DFT results

crystal, space group, case, theory, remark, result
reaction Al(N(CH3)2)2I* → Al(N(CH3)2)I* + N(CH3)2* on Al/Cu-terminated θ-CuAl2(101), -, -, r²SCAN+rVV10//rev-vdW-DF2, this method puts whole depositions too far uphill, "reaction energy E_rxn, non-interacting separate adsorbates 0.03 eV"
"bare Ge(100), with buckled dimers (p(2×2))", -, "F atom (bonded to Ge of the surface; F-surface Ge 1.76 Å) of reacted SF4 (split into F2S (on Ge) and 2 × F (on Ge)), coverage 0.78 per nm²", PBEsol ΔSCF on r²SCAN+rVV10 geometries, "its lab check passed, but had no case like this; other products may be lower", "F 1s BE (vs. E_vac of the adsorbate-free surface, one-point calibration to experiment) 688.84 eV"
Si–O bond-breaking reaction of the SiO2 model cluster Si(OSiH3)F2-OSiH3 with HF and AcOH in water, -, "3 further explicit waters, etchant at 1 mol/L, its parts already together, associative path", LC-ωPBE-D3(BJ)/SMD//B3LYP-D4, this method missed its lab check, "G_rel of the product complex (25 °C, reference: infinitely separated reactants) 26.4 kJ/mol"
"Al(CH3)2Cl + SiHCl → Al(SiHClCH3)(CH3)Cl (insertion, gas phase)", -, -, ωB97X-D3(BJ), -, internuclear distance R(Al-C) of the ruptured bond in the reaction product 3.63 Å; residual Al···C Mayer bond order in the product after cleavage of that bond 0.00; Al–Si internuclear separation for the product's new bond 2.43 Å; Mayer bond order of the product's new aluminum–silicon bond 0.88; Si–C internuclear separation for the product's new bond 1.87 Å; Mayer bond order of the product's new silicon–carbon bond 1.13
Pt, -, "Ge–vacancy pair moving on the Pt sublattice, path: the lowest for long-range travel", RPBE, the same calculation in PBEsol missed its lab check, "ΔV_m (> 0 if the migration barrier rises under compression) 2.7 Å³; strain derivative of the migration barrier for biaxial strain in the (111) plane (tensile positive), minimum over orientations -64 meV/%; strain derivative of the migration barrier for biaxial strain in the (111) plane (tensile positive), maximum over orientations 19 meV/%; lowest (signed) strain coefficient of the migration energy among orientations, under uniaxial tension along [100] -48 meV/%; maximum strain derivative of the migration barrier over orientations, uniaxial stress along [100] (tensile strain positive) 14 meV/%"
"SiH3Cl* → SiH2Cl* + H* step on Si-terminated CoSi2(111) at a 1,4-diisopropyl-1,4-diazabutadiene (iPr-dad) precoverage of 0.7 nm⁻²", -, "1.49 nm² cell, iPr-dad: 1,4-diisopropyl-1,4-diazabutadiene", harmonic transition-state theory on RPBE//rev-vdW-DF2, the saddle is mainly another motion than the bond's breaking; DFT didn't follow the whole path, "log10 of the reverse reaction rate per site in s⁻¹ at unit coverages and 300 °C 2.2; log10 of the reactive sticking probability at 300 °C, assuming no blocking by the layer -7.8"
"AP-AlS/PtS2 with GaSe-type AlS above PtS2, AbC AccA stacking", -, "sites lettered from the bottom, anions in capitals, strained to a common lattice", optB86b-vdW, not checked against measurements, vertical distance between the nearest atomic planes of adjacent layers 3.012 Å; electrostatic potential of the top vacuum region relative to the bottom one 240.0 mV; rigid-layer shear (C) mode frequency 21.3 cm⁻¹; layer-breathing phonon frequency with the layers treated as rigid 34.7 cm⁻¹
C on Ga's site with added H near the interface of Si3N4 on the polar faces of GaN, -, "0.5 Å into the GaN from interface 1, the Ga face, (0001), of GaN against Si3N4", HISS, one site in one model; includes a wider rearrangement of the stack; the same calculation in HSE06 missed its lab check, thermodynamic charge transition level ε(+2/0) referenced to the GaN valence band maximum 2.61 eV; thermodynamic charge transition level ε(0/-1) referenced to the GaN valence band maximum 3.79 eV; thermodynamic charge transition level ε(-1/-2) referenced to the GaN valence band maximum 4.02 eV
cubic Si, Fd-3m, "interstitial H at the perfect 60° dislocation, Burgers vector 1/2⟨110⟩, line along ⟨110⟩, glide plane (111), core structure: glide set, with a 5/7 ring and its core atoms paired along the line, one defect per 15.4 Å of line", r2SCAN meta-GGA, -, "distance between H and its closest neighboring atom at the core, charge 0 1.50 Å; net atomic charge of H at the dislocation core from Löwdin population analysis, charge state 0 -0.09 e; Hirshfeld μ(H), core site, charge state 0 0.01 μ_B; distance from the dislocation core center to the most stable site, q = 0 0.3 Å; excess Voronoi volume, in the undecorated dislocation core, of the lowest-energy site for defect charge 0 3.1 %"
S-modified Mo(100) (1.3 S nm⁻² added to the bare surface), -, "recoil ejection of Mo from the surface, kick along the outward normal to the Mo atom, which has 9 Mo-Mo and 1 Mo-S bonds to the surface and lies 1.42 Å below the highest atom, 0.79 nm² cell at 0 K, one trajectory after a recoil of 7.485 eV", r²SCAN molecular dynamics, -, backward pull on the Mo atom 14.84 fs into the trajectory 3.73 eV/Å; backward pull on the Mo atom 28.18 fs into the trajectory 2.93 eV/Å; backward pull on the Mo atom 46.5 fs into the trajectory 2.18 eV/Å; backward pull on the Mo atom 67.99 fs into the trajectory 1.79 eV/Å; backward pull on the Mo atom 93.04 fs into the trajectory 1.42 eV/Å; backward pull on the Mo atom 122.77 fs into the trajectory 1.00 eV/Å
GaP, -, "complex formed by the Ga vacancy and H in an interstitial position, charge -1, spin 1/2, about Cs symmetry, nucleus: Ga with 4 P at 2.34 to 2.39 Å, 5.83 Å from the atom with the most spin, mean of 2 alike", PBEsol on HSE06 geometries, -, atomic spin population (Voronoi partitioning) 0.014 electrons
OZn, -, "complex formed by substitutional Cu on the Zn site and substitutional N on the O site, charge 0, Cs symmetry", PBEsol at r²SCAN's lattice, -, length of the defect's N-Cu bond 1.838 Å